Simulation summary

Formula	Space group	Case	Theory	Remark	Result
(10-10) HfB2 surface	P6/mmm	AlB2 prototype, 16.3 Å slab, stepped termination, a = 4.69 Å, b = 4.69 Å, γ = 96°, on one of the two slab faces, B atom lying 2.39 Å below the outermost atom	r²SCAN	r2SCAN probably overstates the clean faces' magnetism	Bader charge -0.75 e; shortest B-B distance 1.765 Å
(100) TaN surface	Fm-3m	15.4 Å slab model cleaved along a stepped path, 3.11 Å by 6.22 Å cell, N atom 2.00 Å deeper than the atom nearest the vacuum on one side	r²SCAN	in r2SCAN the structure is unstable, or nearly so, even before it's strained; may depend on the slab's thickness; r2SCAN probably overstates the clean faces' magnetism; the clean faces are a reconstruction, which may need heat to form; the slab has begun to turn into another phase	Bader charge -1.65 e; shortest N-Ta distance 2 Å
(111) BeSe surface	F-43m	one face of a slab cut with steps, 20.9 Å thick, lateral cell 7.31 by 7.31 Å, included angle 60°, Se lying 0.10 Å under that face's outermost atom	r²SCAN	may depend on the slab's thickness	Bader charge -1.58 e; shortest Se-Be distance 2.17 Å
(111) InAs surface	F-43m	one face of a slab cut with steps, 21.2 Å thick, lateral cell 8.64 by 8.64 Å, included angle 60°, As lying 0.07 Å under that face's outermost atom	r²SCAN	may depend on the slab's thickness	Bader charge -0.61 e; shortest As-In distance 2.598 Å
(110) SrTiO3 surface	Pm-3m	cubic perovskite, 16.6 Å slab, stepped surface, 5.52 × 7.81 Å surface cell, O atom 1.01 Å below the outermost atom	r²SCAN	in r2SCAN the structure is unstable, or nearly so, even before it's strained; may depend on the slab's thickness	Bader charge -1.33 e; shortest O-Ti distance 1.973 Å
(111) AlN surface	F-43m	one face of a slab cut with steps, 20.2 Å thick, lateral cell 6.18 by 6.18 Å, included angle 60°, Al lying 0.15 Å under that face's outermost atom	r²SCAN	may depend on the slab's thickness	Bader charge 2.37 e; shortest Al-N distance 1.794 Å
PbS	Fm-3m	(111) surface, 17.3 Å slab, with a stepped cut in a cell of 8.45 × 8.45 Å at 60°, on one of the slab's two faces, for the Pb atom 1.54 Å below the outermost atom	r²SCAN	may depend on the slab's thickness	Bader charge 0.97 e; shortest Pb-S distance 2.705 Å
(110) BaSnO3 surface	Pm-3m	cubic perovskite, 17.5 Å slab, stepped surface, 5.84 × 8.27 Å surface cell, Sn atom 1.26 Å below the outermost atom	r²SCAN	may depend on the slab's thickness	Bader charge 2.38 e; shortest Sn-O distance 1.942 Å